PET-MAD-S 1.6 (machine-learned potential) gives the V_In^{0} defect (site 2 of 3) in Bi3In4 (R-3) (28-atom cell, In-rich) a ΔEf of 0.09 eV.
r2SCAN+SOC predicts that the Pt_Rh^{0} defect in PtRh2ScB (P4/mmm) (30-atom cell, from the pure elements) (remark: doubtful: it includes the strain energy of another functional's geometry) has a ΔEf of 0.50 eV.
DFT (PBEsol) gives the V_Cu^{0} defect (next to 3 Al and 6 Ce) in AlCuCe (P-62m) (27-atom cell, from the pure elements) a ΔEf of 0.76 eV.
r2SCAN+D3(BJ)-ATM predicts that the O_i^{0} defect in GaSc2YN (P4/mmm) (30-atom cell, from the pure elements) has a ΔEf of -4.45 eV.
r2SCAN+D3(BJ)-ATM predicts that the V_Pd^{0} defect in Ag2PdF5 (P-1) (32-atom cell, from the pure elements) has a ΔEf of 2.52 eV.
hybrid DFT (HSE06) gives the Mo_Hf^{0} defect in Mo4HfSc (F-43m) (24-atom cell, from the pure elements) (remark: doubtful: it includes the strain energy of another functional's geometry) a ΔEf of 1.13 eV.
DFT (PBEsol) gives the He_i^{0} defect in K6O2ClBr (Cmmm) (30-atom cell, from the pure elements) a ΔEf of 0.21 eV.
hybrid DFT (HSE06) predicts that a neutral Sn vacancy (site 2 of 3) in Sr2Ir3AgSn4 (P-4m2) (30-atom cell, from the pure elements) (remark: doubtful: it includes the strain energy of another functional's geometry) has a ΔEf of 2.90 eV.
r2SCAN+D3(BJ) gives the V_Cu^{0} defect (next to 3 Ag and 9 Cu) in Cu4Ag5 (P-3m1) (36-atom cell, Cu-rich) a ΔEf of 1.01 eV.
DFT (r2SCAN) predicts that the V_Ir^{0} defect (site 3 of 3) in ZnIr4Ca2P3 (P-4m2) (30-atom cell, from the pure elements) has a ΔEf of 0.16 eV.
DFT (PBEsol) predicts that the V_La^{0} defect in IrLaCa (Pnma) (24-atom cell, from the pure elements) has a ΔEf of 2.52 eV.
hybrid DFT (HSE06) predicts that the V_Sc^{0} defect in ZrScSi (P4/nmm) (24-atom cell, from the pure elements) (remark: doubtful: it includes the strain energy of another functional's geometry) has a ΔEf of 4.11 eV.
DFT (PBEsol) gives the V_O^{0} defect (site 2 of 4) in MnBa2As2O8 (P-1) (26-atom cell, from the pure elements) a ΔEf of 2.26 eV.
r2SCAN+D3(BJ)+SOC predicts that the V_Hf^{0} defect in HfSTe (P2_1/m) (24-atom cell, from the pure elements) (remark: doubtful: it includes the strain energy of another functional's geometry) has a ΔEf of 5.23 eV.
hybrid DFT (HSE06) predicts that the V_S^{0} defect (next to 2 Cd and 2 Zn) in Zn3CdSTe3 (Pm) (32-atom cell, from the pure elements) (remark: doubtful: it includes the strain energy of another functional's geometry) has a ΔEf of 3.36 eV.
DFT (PBEsol) gives a neutral Ru vacancy (site 1 of 2) in Ca2Ru2O7 (Imma) (44-atom cell, from the pure elements) (remark: doubtful) a ΔEf of 7.27 eV.
BEEF-vdW predicts that a neutral Co vacancy in Ru6CoAg (P4/mmm) (32-atom cell, from the pure elements) (remark: doubtful: it includes the strain energy of another functional's geometry) has a ΔEf of 2.71 eV.
DFT (PBEsol) gives a neutral Zn vacancy (site 1 of 3) in CdHgZn3Te5 (P1) (30-atom cell, from the pure elements) (remark: doubtful) a ΔEf of 1.91 eV.
r2SCAN+SOC gives a neutral Al-on-W antisite in Ti4WAl2C3 (R3m) (40-atom cell, from the pure elements) a ΔEf of 0.98 eV.
DFT (r2SCAN) gives the Al_Sc^{0} defect (8-fold site) in AlZnAg2Sc4 (R-3m) (32-atom cell, from the pure elements) a ΔEf of 0.56 eV.
PET-MAD-S 1.6 (machine-learned potential) predicts that the V_S^{0} defect in Nb2La2O5S2 (I4/mmm) (33-atom cell, from the pure elements) has a ΔEf of 4.83 eV.
DFT (PBEsol) gives a neutral S vacancy (site 4 of 5) in a sheet of Mo3S5Te (27-atom cell, from the pure elements) a ΔEf of 2.91 eV.
DFT (PBEsol) gives the V_As^{0} defect (site 3 of 7) in GaIn7PAs7 (P1) (32-atom cell, from the pure elements) a ΔEf of 2.19 eV.
r2SCAN+SOC predicts that the V_C^{0} defect (site 1 of 3) in ordered Ta0.2Nb0.8C (R-3m) (40-atom cell, from the pure elements) (remark: doubtful: it includes the strain energy of another functional's geometry) has a ΔEf of 0.49 eV.